Computed values

Calculations on Al₂Cu₃Ag₂ [C2/m] with PET-MAD-S 1.6 (machine-learned potential) yield a bulk modulus of 115 GPa.
With DFT-LDA, we obtain for AsPTe₃ [Cm] (remark: doubtful: it includes the strain energy of another functional's geometry) an energy of mixing from As2Te3 and P2Te3 in the C2/m structure of 4.631 meV/atom.
With DFT-LDA, we obtain for RuIr₅ [P4/mmm] a volume of 13.6 Å³/atom.
Calculations on Ga₉NAs₈ [P31m] (+2.4% biaxial strain in the (10-10) plane) with GGA-PBEsol yield a volume of 21.9 Å³/atom.
With r²SCAN, we obtain for AuAl [P4/nmm] a density of states within about 0.4 eV of the Fermi level of 0.264 states/eV per atom.
Calculations on RhTi₂C [P6₃/mmc] with GGA-PBEsol yield an elastic constant C33 of 377.0 GPa, an elastic constant C44 of 51.44 GPa, a Poisson's ratio (Hill average) of 0.325, a longitudinal speed of sound in a polycrystal of 6.774 km/s, a transverse speed of sound in a polycrystal of 3.449 km/s and an elastic Debye temperature of 497.5 K.
With DFT-LDA, we obtain for SnSeS [P2/m] (remark: without LO-TO splitting) a highest zone-center phonon of 306 cm-1.
With AM05, we obtain for BaScAu2 [P4/mmm] a formation energy of -0.64 eV/atom.
With PBEsol+D3, we obtain for Al₂GaP₂As [I4̄m2] a formation energy of -0.45 eV/atom.
Calculations on TlZnInI2Br4 [C2] with PET-OMAD-S+D3(BJ) (machine-learned potential) yield a bulk modulus of 23 GPa.
Calculations on GaAgRhCa₂ [Imm2] with GGA-PBEsol yield a volume of 21.5 Å³/atom.
With HSE, we obtain for Pt3Ag2Cu [P-3m1] (-1% uniaxial strain along [11-20]) a theoretical band gap of 0.00 eV.